Within r²SCAN, RbLiNd2Mo4O16 [C2/c] (remark: 4f levels left out) is found to have a band-gap shift per unit pressure of -36.7 meV/GPa, a theoretical change in band gap per unit volumetric strain of 1.74 eV, a theoretical a_V (lowest direct gap) of 1.28 eV and a bulk modulus B of 47.5 GPa.
AgGaSiS4 [I-4] was studied in r²SCAN, where its band-gap shift per unit pressure equals 95.4 meV/GPa, its theoretical change in band gap per unit volumetric strain equals -4.15 eV, its theoretical a_V (lowest direct gap) equals -3.69 eV and its bulk modulus B equals 43.5 GPa.